According to r2SCAN with semicore states, an O atom (bonded to 1 In, 1 Ga and 2 Zn at 1.98 to 2.15 Å) in amorphous InGaZnO4 (cooled at 270 K/ps) (defect-free, quenched sample 6) (remark: such values missed their lab check; a learned potential made the glass) has a quadrupole coupling C_Q of ¹⁷O of -2.74 MHz.
According to r2SCAN+rVV10, a 3-atom silver nucleus on the surface of monolayer WS<sub>2</sub> (lowest-energy non-flat-lying structure) has a shortest Ag-Ag distance within the cluster of 2.61 Å, a shortest distance to a surface S atom of 2.54 Å, a net Bader charge on the cluster of 0.40 e, a net Hirshfeld spin moment on the cluster of 0.4 μB and an adhesion energy against the free cluster frozen in this shape (positive if bound) of 1.57 eV.
According to transition-state theory on rev-vdW-DF2//r2SCAN+rVV10, the reaction benzotriazole → C6H4N3* + H* (by N-H scission) on pristine Cu(111) (0.88 nm² periodic slab, gas held at 10 Pa) (remark: this method missed its lab check on sticking probabilities; assumes that the H is carried off) has a log10 of the net rate per site in s⁻¹, ignoring competing reactions (150 °C) of 0.9, a log10 of the net rate per site in s⁻¹, ignoring competing reactions (250 °C) of 0.6, a log10 of the net rate per site in s⁻¹, ignoring competing reactions (350 °C) of 0.5 and a log10 of the net rate per site in s⁻¹, ignoring competing reactions (450 °C) of 0.5.
At the LDA level, wurtzite AlN with Zn on 16.7% of the cation sites and Hf on 16.7% of the cation sites ((0001) film at +1% biaxial strain, one quasi-random Al32Zn8Hf8N48 cell, single domain) (remark: not checked against measurements) shows an elastic constant C11 of 308 GPa, an elastic constant C12 of 141 GPa, an elastic constant C13 of 129 GPa, an elastic constant C33 of 230 GPa and an elastic constant C44 of 96 GPa.
According to PBEsol, cluster of 2 Cu atoms on Si(110) terminated by a single H on each top Si atom (not reacted with the substrate) (remark: the same calculation in r2SCAN+rVV10 missed its lab check; rests on an intact structure that is metastable against reacting with the surface) has an energy of the heaped or upright form less the flat-lying form of 0.46 eV.
According to LAK on r2SCAN geometries, an O atom (bonded to 2 In and 2 Zn; 3.64 Å from the defect) at an O vacancy (charge 0; the missing O was bonded to 3 In and 1 Zn; nearest metals In at 1.7 Å, Zn at 1.8 Å, In at 2.2 Å, In at 3.0 Å and In at 3.3 Å) in a-InZnO (In:Zn = 2:1) (remark: such values missed their lab check; a learned potential made the glass; it may ionize in a larger cell) has a quadrupole coupling C_Q of ¹⁷O of 1.88 MHz.
According to r2SCAN+rVV10, Hf<sub>0.5</sub>Zr<sub>0.5</sub>O<sub>2</sub> in the polar orthorhombic Pca2_1 phase (uniform switching with polar-spacer interchange, (001) film, ε<sub>biax</sub> = +1%, one quasirandom Hf<sub>16</sub>Zr<sub>16</sub>O<sub>64</sub> cell) (remark: not checked against measurements) has a switching barrier of 62.3 meV per formula unit and a spontaneous polarization (half the charge switched along c) of 50.2 μC/cm².
At the HSE06 on r2SCAN+rVV10 geometries level, polar orthorhombic (Pca21) HfO<sub>2</sub> with Bi on 6.25% of the cation sites and compensating vacancies on 1.56% of the O sites (zero stress, single Hf<sub>30</sub>Bi<sub>2</sub>O<sub>63</sub> SQS, homogeneous polarization switching via Pbcm, O ions crossing the cation planes) shows a theoretical band gap (at the transition state) of 3.87 eV.
According to r2SCAN+rVV10//rev-vdW-DF2, the surface reaction C4(star, ad) → CCC(ad) + C(ad) on the Si-terminated NiSi<sub>2</sub>(111) slab (star-C4: three bare carbon atoms around a fourth) (remark: the same calculation in rev-vdW-DF2 missed its lab check; the surface itself rearranges; the barrier may be far too high, as the path may not begin at the reactant's lowest pose) has an activation barrier from the adsorbed reactant of 0.68 eV.
At the HSE06 level, Zn substituting for Si in β-Si<sub>3</sub>N<sub>4</sub> (spin magnetic moments of 2 and 1 μB in charge states 0 and -1, respectively) (remark: from an extrapolated curve; such values missed their lab check) shows a relaxation energy (charge 0, from the geometry of charge -1) of 0.58 eV and a Huang Rhys factor (charge 0, from the geometry of charge -1) of 8.7.
According to HSE06, a pair made of Al substituting for Ga and the N self-interstitial in wurtzite GaN (0 charge state, S = 1/2, symmetry close to C1) has a net spin on all the Al atoms of 0.01 electrons, a net spin on all the Ga atoms of 0.06 electrons and a net spin on all the N atoms of 0.93 electrons.
At the LAK on r2SCAN geometries level, an O atom (bonded to 1 In and 3 Zn; 3.34 Å from the defect) at an O vacancy holding one H (charge -1; as H on metal; the missing O was bonded to 4 Zn; nearest metals Zn at 1.5 Å, Zn at 1.7 Å, In at 2.1 Å, Zn at 2.7 Å and Zn at 3.3 Å) in amorphous 1:1:4 indium-gallium-zinc oxide (remark: such values missed their lab check; a learned potential made the glass; it may ionize in a larger cell; metals trap two of the electrons, and in HSE06 such forms are almost never as stable as charge +1) shows a quadrupole coupling C_Q of ¹⁷O of 2.78 MHz.
At the PBEsol on HSE06 geometries level, In substituting for Al in α-Al<sub>2</sub>O<sub>3</sub> (space group R-3c) (charge +1, spin 1/2, about C1 symmetry, nucleus: Al with 6 O at 1.82 to 2.00 Å, 1.86 Å from the atom with the most spin) (remark: the isotropic part lacks core polarization) shows an isotropic ²⁷Al hyperfine coupling a of -15.6 MHz and an axial ²⁷Al hyperfine coupling b (A∥ = a + 2b) of 0.43 MHz.
At the rev-vdW-DF2 level, Ru/Si-terminated RuSi(110) (CsCl structure) with one Si atom at a depth of 4.2 Å replaced by Ni (remark: this method missed its lab check on pure metals) shows a substitution energy (Ni taken from ferromagnetic solid Ni, Si returned to solid Si) of 1.39 eV.
At the HSE06 (relaxed in HSE06) level, Cl_O in amorphous Ga-Zn oxide (Ga:Zn = 1:5) (first shell of the O site before the defect is introduced: Ga at 1.82 Å, Zn at 1.94, 2.07 and 2.11 Å) (remark: a learned potential made the glass; not checked against measurements; one site in one model) shows a reaction energy of filling the O vacancy (negative if favourable) (from ½Cl2, charge 0 when empty and +1 when filled, Fermi level at the conduction band minimum) of -0.85 eV and a reaction energy of filling the O vacancy (negative if favourable) (from ½Cl2, charge +2 when empty and +1 when filled, Fermi level at the conduction band minimum) of -1.74 eV.
At the rev-vdW-DF2 level, HBr adsorbed on Si-terminated hexagonal MoSi2(10-11) shows a zero-point energy change on adsorption of 0.02 eV, a net Bader charge on the adsorbate of -0.07 e, a work function change on adsorption (one adsorbate per 1.07 nm²) of 0.22 eV and a highest harmonic wavenumber of the adsorbate of 2174 cm-1.
According to rev-vdW-DF2//r2SCAN+rVV10, the reaction Al(CH3)* + F* + Al(CH3)3(g) → Al(CH3)2* + AlF(CH3)2(g) at a top Al atom (originally bonded to 4 F and 2 O) on glassy AlOF (on a reconstructed surface, cell area 1.39 nm²) (remark: not checked against measurements; a state may be metastable; one site of one small amorphous model) has a reaction energy of the ligand's uptake of 0.77 eV.
At the r2SCAN+rVV10 on rescaled rev-vdW-DF2 geometries level, Al/Rh-terminated RhAl(110) with one Al atom 2.2 Å below the surface replaced by Cu (remark: the same calculation in rev-vdW-DF2 missed its lab check on pure metals; run without spin, though it may be magnetic) shows a substitution energy (Cu taken from solid Cu, Al returned to solid Al) of 2.17 eV and a segregation energy (from the like site 4.3 Å deep, negative if this site is favored) of 0.21 eV.
At the scalar-relativistic r2SCAN level, a neutral Mn atom interacting with a neutral Ir atom in vacuum (energetically most favorable electronic state identified) shows a highest occupied orbital energy (0.3 Å apart) of -5.98 eV, a highest occupied orbital energy (0.35 Å apart) of -6.20 eV, a highest occupied orbital energy (0.4 Å apart) of -4.34 eV, a highest occupied orbital energy (0.45 Å apart) of -3.98 eV, a highest occupied orbital energy (0.5 Å apart) of -3.90 eV and a highest occupied orbital energy (0.6 Å apart) of -4.21 eV.
According to ωB97M-V//ωB97X-D3(BJ), dissociative ionization of gaseous SBr<sub>2</sub> into SBr + Br⁺ + 2 e⁻ by electron impact (remark: not checked against measurements) has a thermochemical threshold energy at 0 K of 13.73 eV.
At the RPBE//rev-vdW-DF2 level, SiH2OCH3 adsorbed on Si-terminated ZrSi2(021) (axes c < a < b) (remark: the same calculation in rev-vdW-DF2 missed its lab check) shows a formation energy (against CH4(g), H2O(g), SiH4(g) and H2(g)) of 0.18 eV.
According to PBE0-D3(BJ)//ωB97X-D3(BJ), the gas-phase dissociative ionization e⁻ + Mo(NtBu)2Cl2 → Mo(NtBu)Cl2 + NtBu⁺ (rearranged) + 2 e⁻ (remark: not checked against measurements; the double hybrid and the other functionals disagree) has a thermochemical threshold energy at 0 K of 10.21 eV.
At the r2SCAN-D4//ωB97X-D3(BJ) level, the gas-phase dissociative ionization e⁻ + MgF(OH) → MgF + OH⁺ + 2 e⁻ (remark: not checked against measurements) shows a thermochemical threshold energy at 0 K of 17.43 eV.
According to HSE06 + Boltzmann transport with a constant relaxation time, Pb<sub>3</sub>RuLa<sub>5</sub> (space group P6<sub>3</sub>/mcm) (r2SCAN-relaxed structure) (remark: the same calculation in r2SCAN missed its lab check on Hall coefficients for a constant mean free path; the mean Hall coefficient's sign depends on the scattering that is assumed; so anisotropic that a polycrystal's value can lie far from the mean) has an ordinary weak-field Hall coefficient at 295 K (negative if electron-like) (field along a) of -4.07 ×10⁻¹⁰ m³/C, an ordinary weak-field Hall coefficient at 295 K (negative if electron-like) (field along c) of 0.850 ×10⁻¹⁰ m³/C and an ordinary weak-field Hall coefficient at 295 K (negative if electron-like) (averaged over directions) of -2.43 ×10⁻¹⁰ m³/C.